{"compound": "Y3SiS2", "space_group": "Immm", "method": "DFT-r2SCAN", "formation enthalpy [eV per atom]": -1.88}
{"compound": "β-lithium gallate", "system": "(1 1 0)-oriented surface", "method": "DFT-r2SCAN", "ionization energy [eV]": 5.16}
{"compound": "LiBe2GaSe4", "space_group": "I-42m", "method": "r2SCAN+rVV10", "density [g cm⁻³]": 4.35, "decomposition energy ΔEd (compound minus competing phases) [meV/atom]": 38, "atomisation energy per atom [eV per atom]": 3.86}
{"compound": "Hg3ZnS4", "space_group": "I-42m", "method": "r2SCAN+rVV10", "B0 [GPa]": 66}
{"compound": "Hf3IrCu2", "space_group": "P-3m1", "method": "DFT-r2SCAN", "atomic volume [Å3/atom]": 16.9}
{"compound": "α-zinc pyrovanadate", "space_group": "C2/c", "system": "(1 1 -1)-oriented surface", "method": "DFT-r2SCAN", "surface formation energy [J/m²]": 0.55}
{"compound": "Mg2ZnAs2", "space_group": "P3m1", "system": "temperature: 900, bands: hse06, carriers: holes, doping: 19", "method": "strained cells' stresses (r2SCAN+rVV10)", "longitudinal elastic constant supplied to AMSET [GPa]": 108}
{"compound": "K3Hg4F12", "space_group": "Pm", "method": "r2SCAN+rVV10, from the Fermi surface", "directionally averaged Drude plasma energy [eV]": 1.77}
{"compound": "CuNbO3F", "space_group": "P-1", "system": "temperature: 300", "method": "Boltzmann equation in the hybrid HSE06", "remark": "without scattering by spins", "average κL at 300 K (HSE06, BTE) [W m-1 K-1]": 5.42, "lattice thermal conductivity along the least conductive direction at 300 K (BTE, HSE06) [W m-1 K-1]": 2.37, "κph anisotropy ratio (max/min, 300 K, HSE06-BTE)": 3.01}
{"compound": "Sn5SbTe4", "space_group": "R-3m", "method": "r2SCAN+rVV10", "ωp (E ∥ a) [eV]": 3.62, "plasma frequency for light polarized along b [eV]": 3.62, "plasma frequency ωp along c [eV]": 3.77, "ωp (maximum over directions) [eV]": 3.77}
{"compound": "Cu3AlSe4", "space_group": "I-42m", "method": "DFT-r2SCAN", "B0 [GPa]": 74}
{"compound": "Ga2UO6", "space_group": "P-31m", "system": "temperature: 300, grain: 20, mass of: Ga, mass: 52.0", "method": "Boltzmann equation in r2SCAN+U, with Ga's mass set to 52", "interband tunnelling share of the lattice thermal conductivity at 300 K (Boltzmann equation, r²SCAN+U, modified mass for one element) [%]": 4.15, "relative contribution of four-phonon processes to the scattering of heat-carrying modes at 300 K, from the r²SCAN+U Boltzmann transport equation with the atomic mass of one element modified [%]": 2.7, "Λ50 at 300 K (phonon BTE, r2SCAN+U, mass of one element changed) [nm]": 59.9, "a-axis phonon thermal conductivity κph at T = 300 K (Boltzmann transport, r2SCAN with Hubbard U, one element's mass artificially changed) [W m-1 K-1]": 13.21, "b-axis lattice thermal conductivity κl at T = 300 K from Boltzmann transport theory in r2SCAN+U, with one element assigned a different mass [W m-1 K-1]": 13.21, "c-axis lattice thermal conductivity at 300 K from the Boltzmann transport equation in r2SCAN+U with the atomic mass of one element modified [W m-1 K-1]": 14.37}